DFT results

RPBE at r2SCAN's lattice run on zinc blende GaAs, Be-As pair (Be(Ga)–As(Ga)), charge -1, Cs symmetry finished: mean bond length d_Be–As from the defect Be to its 4 nearest As atoms (64-atom host supercell, 1×1×1 k-mesh) = 2.271 Å
r2SCAN+rVV10//rev-vdW-DF2 run on SiHI3* on Si-terminated C54-TiSi2(111) (remark: the same calculation in rev-vdW-DF2 missed its lab check on binding energies; some starts fell apart, so it may be short-lived) finished: ΔG_ads (harmonic approximation, 200 °C, 10 Pa) = 0.70 eV, ΔG_ads (harmonic approximation, 300 °C, 10 Pa) = 0.97 eV, ΔG_ads (harmonic approximation, 400 °C, 10 Pa) = 1.23 eV
r2SCAN+rVV10 run on a single C adatom on Co(0001) (remark: not checked against measurements) finished: adsorption energy referenced to the isolated gas-phase atom (negative if bound) = -6.428 eV
r2SCAN-D4//ωB97X-D3(BJ) run on the gas-phase ion-pair formation e⁻ + Hf(CH2SiMe3)Cl3 → HfCl3⁻ + CH2SiMe3⁺ (rearranged) + e⁻ (remark: not checked against measurements) finished: reaction threshold energy from thermochemistry at 0 K = 8.82 eV
one-shot HSE06 on r2SCAN+rVV10 orbitals and geometries run on free-standing (001) slab of tetragonal (P42/nmc) Hf0.5Zr0.5O2 with 4 cation layers, indexed on a 3.6 × 3.6 × 5.2 Å cell, Hf and Zr in alternate planes, with 2 H2O taken up on each face per 26 Å² cell (remark: not checked against measurements; it may have no barrier to the lower form; only metastable) finished: relative energy (references: bulk monoclinic P21/c and free H2O, 0 K) = 176.2 meV per cation
r2SCAN+rVV10 run on Fe(acac)3 adsorbed on α-cristobalite SiO2(101) with 4.9 single silanols per nm², coverage 0.61 per nm², intact finished: adsorbate charge state from Bader charge analysis (net charge, electron gain negative) = 0.08 e, ΔE_vac on adsorption = -0.85 eV, adsorbate magnetic moment, Hirshfeld spin analysis, magnitude = 5.01 μB
r2SCAN+rVV10 run on clean (111) facet of Cu, 3-hexyne adsorbed, 0.88 nm² cell finished: Δμ per cell on adsorption (positive for positive end outward) = 0.46 e Å, work function change upon adsorption = -0.95 eV, zero-point energy correction to the adsorption energy = 0.00 eV, harmonic ΔS of adsorption at 250 °C and 1 bar = -201 J/(mol K)
LAK on r2SCAN geometries run on amorphous In-Ga-Zn oxide (In:Ga:Zn = 2:3:1), In atom (neighbours O at 2.11, 2.12, 2.14, 2.17 and 2.27 Å; nearest metal Ga at 3.04 Å; 2.3 Å from the defect) at an O vacancy (charge +1; the missing O was bonded to 1 In, 2 Ga and 1 Zn; nearest metals Ga at 1.8 Å, Ga at 2.3 Å, In at 2.3 Å, Zn at 2.8 Å and Ga at 3.4 Å) (remark: not checked against measurements; a learned potential made the glass; the isotropic part lacks core polarization; this form is never the stable one in HSE06) finished: ¹¹⁵In isotropic hyperfine coupling constant = 580 MHz, principal hyperfine parameter A_ii of ¹¹⁵In (smallest in magnitude) = 542 MHz, intermediate-magnitude principal value of the ¹¹⁵In hyperfine tensor = 543 MHz, principal value of A(¹¹⁵In) with the largest magnitude = 655 MHz
PBE0-D3(BJ)//ωB97X-D3(BJ) run on gas-phase ion-pair process e⁻ + Al(NH2)2 → Al(NH2)⁺ + NH2⁻ + e⁻ (remark: not checked against measurements) finished: reaction threshold energy from thermochemistry at 0 K = 10.47 eV
HSE06-D3(BJ)//r2SCAN+rVV10 with a ωB97M-V cluster correction run on Si(100)-(2×1) passivated with one Cl per dimer atom (two per dimer), etch step (*Si)2SiCl2 + Cl(g) → (*Si)SiCl3 + *Si• (Cl• breaking the Si-Si back bond; once the site has reacted with 1 Cl2), 1.18 nm² cell (remark: not checked against measurements; includes the strain of a crowded layer; without the halogen atom's spin-orbit coupling) finished: adsorption energy E_ads prior to reaction, with negative values for exothermic adsorption = -0.13 eV
r2SCAN+rVV10 on rescaled PBEsol geometries run on NiSi2, A step (close-packed, with a square microfacet) on the (111) surface, fluorite structure, unreconstructed, terrace ending in a whole Si-Ni-Si layer, one layer high, from the vicinal (113) surface with terraces 5.5 Å wide, third lowest-energy edge termination in PBEsol at midway chemical potentials, whose least coordinated atom is Ni with 4 neighbours, with 1 fewer Si atom per period than the crystal and its terraces would have (remark: this method missed its lab check) finished: formation energy per step period at the center of the chemical potential range bounded by the pure elements = 1020 meV, step energy per unit length at chemical potentials midway between the pure-element limits = 268.2 meV/Å, nickel-rich step-edge formation energy per repeat (μ_Ni at its pure-element value) = 748 meV, silicon-rich step-edge formation energy per repeat (μ_Si at its pure-element value) = 1291 meV
r²SCAN run on monoclinic HfO2, N interstitial defect, net spin 0 μB at charge +1 and 1 μB at charge 0, in a metastable form at charge 0 finished: generalised configuration coordinate offset ΔQ between the +1 and 0 charge states = 4.79 amu^½ Å, ΔR_max between charge states +1 and 0 = 0.64 Å
r2SCAN-D4/SMD//B3LYP-D4 run on aqueous oxidation of the Si-Si bond of SiH(SiH3)2-SiH3 (a cluster model of silicon) by peracetic acid with HF, 3 further explicit waters, etchant at 1 mol/L, its parts already together, one-step oxidation (remark: this method missed its lab check; the change with temperature is unreliable) finished: log10 of the per-bond transition state theory rate in s⁻¹ at 80 °C with 1 M preformed etchant complex = -0.6
scalar-relativistic Hartree-Fock run on neutral He atom interacting with a neutral Mg atom in vacuum, lowest electronic state found, relative to the separate atoms (remark: not checked against measurements) finished: pair potential V(r) at r = 0.25 Å = 395.2 eV, pair potential V(r) at r = 0.3 Å = 272.9 eV, pair potential V(r) at r = 0.35 Å = 200.1 eV, pair potential V(r) at r = 0.4 Å = 154.2 eV, pair potential V(r) at r = 0.45 Å = 123.1 eV, pair potential V(r) at r = 0.5 Å = 99.81 eV
r2SCAN-D4/SMD//B3LYP-D4 run on the aqueous cleavage of the Ge-Ge bond of Ge(OH)3-GeH3 (a cluster model of germanium) by HF2⁻, 3 further explicit waters, etchant at 1 mol/L, associative path (remark: this method missed its lab check) finished: Gibbs free energy of association of the separated reactants into the reactant complex at 25 °C = 10.0 kJ mol⁻¹, activation free energy from the separated reactants to the first transition state (Ge–F bond formation) at 25 °C = 40.0 kJ mol⁻¹, Gibbs energy change from the separated reactants to the first intermediate (adduct) at 25 °C = 28.9 kJ mol⁻¹, ΔG‡ of TS2 (Ge–Ge scission, 25 °C) measured from the separated reactants = 124.9 kJ mol⁻¹, G(INT2) − G(separated reactants) at 25 °C (bond broken, new group on the center) = 114.4 kJ mol⁻¹, free energy of the H-transfer transition state TS3 relative to the isolated reactants at 25 °C = 109.6 kJ mol⁻¹
DD-r2SCAN run on β-Ga2O3 in C2/m, Li on Ga's site next to a vacancy of O, in its lowest form at each charge (remark: not checked against measurements) finished: (2+/+) thermodynamic transition level above the valence band edge = 1.37 eV, pressure coefficient of the (+2/+1) charge transition level with respect to the valence band edge = -11 meV/GPa, ∂(E_CBM − ε(+2/+1))/∂P = 56 meV/GPa